compound; case; theory; energy gap between the two lowest electronic configurations found at 0.45 Å [eV]; energy gap between the two lowest electronic configurations found at 0.6 Å [eV]; energy gap between the two lowest electronic configurations found at 0.7 Å [eV]; energy gap between the two lowest electronic configurations found at 0.8 Å [eV]; energy gap between the two lowest electronic configurations found at 0.9 Å [eV]; energy gap between the two lowest electronic configurations found at 1 Å [eV]
osmium–iridium neutral-atom pair in isolation; in the lowest electronic state located; scalar-relativistic r2SCAN; 0.15; 0.56; 0.52; 0.62; 0.69; 0.44